Fe-In compound Fe2In3 in P-3m1; DFT (r2SCAN) (remark: without LO-TO splitting); ω_max(Γ): 232 1/cm
rubidium potassium copper antimonide (RbK4CuSb2) in R-3m; PET-MAD-S 1.6 (machine-learned potential) (remark: without LO-TO splitting); ω_max(Γ): 240 1/cm
CdSnSeTe, 2D form, in-plane ε_xx = ε_yy = +1%; DFT (LDA) (remark: doubtful: the smearing may have much effect on the result; without LO-TO splitting); ω_max(Γ): 184 1/cm
cesium telluride (Cs2Te5) in C2/m; PET-MAD-S 1.6 (machine-learned potential) (remark: without LO-TO splitting); ω_max(Γ): 160 1/cm
C8H6I4 in P-1; rVV10 (remark: without LO-TO splitting); ω_max(Γ): 3094 1/cm
PtS (platinum(II) sulfide) in P42/mmc, (001)-plane biaxial strain: -1.5%; DFT-PBEsol (remark: without LO-TO splitting); ω_max(Γ): 480 1/cm
Fe6Ga2Al in C2/m; MACE-MPA-0 (machine-learned potential) (remark: without LO-TO splitting); ω_max(Γ): 326 1/cm
Nb-Ru-Zn compound Nb8Ru3Zn in P4/mmm; DFT-PBEsol (remark: without LO-TO splitting); ω_max(Γ): 252 1/cm
Nb-Ru-Ni compound Nb3Ru5Ni4 in Pmmm; MACE-MPA-0 (machine-learned potential) (remark: without LO-TO splitting); ω_max(Γ): 216 1/cm
C2H4N4 in P21/c; r²SCAN+D3(BJ) (remark: without LO-TO splitting); ω_max(Γ): 3340 1/cm
Mg-Lu-Pd-In compound MgLuPd4In2 in R-3m; MACE-MPA-0 (machine-learned potential) (remark: without LO-TO splitting); ω_max(Γ): 217 1/cm
Ca4N2HBr in R-3m; DFT-PBEsol (remark: without LO-TO splitting); ω_max(Γ): 796 1/cm